Calculated properties

r²SCAN predicts that a (1 0 0)-oriented monoclinic Pd4TiZr2As4 surface (Pm, no. 6) (terminated by Ti over Pd and, on the other side, terminated by Pd over As, As, Pd, Zr, Zr, Pd, As, As, Pd and Ti) has a mean surface energy of 1.17 J/m² and a mean tensile surface stress averaged over directions of -1.3 N/m.

r2SCAN+rVV10 gives hexagonal C (carbon) (P6_3/mmc, no. 194) a layer spacing in the crystal of 3.34 Å and a shortest contact between layers of 3.34 Å.

r²SCAN gives the (100) surface of CrRh2Te4 (C2/m) (ending in half a plane of Cr over 2 Te) a surface energy of 0.50 J/m2.

r2SCAN with HSE06 band edges gives F_O in cubic SnSr6O8 (Fm-3m, no. 225) (24e site at (0.21, 0, 0), most favorable growth conditions for the defect) a formation energy with Fermi level at valence band top (charge +1) of -2.44 eV and a formation energy with Fermi level at valence band top (charge -1) of 4.85 eV.